Calculated properties

[r2SCAN ΔSCF on r2SCAN+rVV10 geometries] α-cristobalite SiO2(101) slab with single (Q3) silanols at a coverage of 4.9 nm⁻², C atom (in C6H13O3V; bonded to 3 H and C; C-C 1.49 Å; one of 2 alike) of the adsorbed product of the step O-VO(OiPr)2* + H → O-VO(OiPr)(OCMe2)* + H2 (earlier: VO(OiPr)3 binds at O-H and loses OiPr as iPrOH), coverage 0.61 per nm² (remark: its lab check passed, but had no case like this; the product may have lower forms; less sure, as electrons probably drifted into a level that the hole pulls down): C 1s core ionization energy (relative to the vacuum level of the surface with no adsorbate, calibrated using one experimental peak) = 290.88 eV
[HSE06 ΔSCF on r2SCAN+rVV10 geometries] AlN(0001) with a 3:4 ratio of adsorbed F to top-layer Al, C atom (bonded to 3 H and In; C-In 2.14 Å) of intact adsorbed InMe3, coverage 1.00 per nm² (remark: its lab check passed, but had no case like this; the slab has an unscreened polarization field; partly dissociated, with a bond stretched by over 18%; the slab's own field lowers the top's lines by roughly 0.55 eV against the substrate's; at best metastable, as a reacted form is lower; a bond of the surface opens): C 1s core ionization energy (relative to the vacuum level of the surface with no adsorbate, calibrated using one experimental peak) = 290.90 eV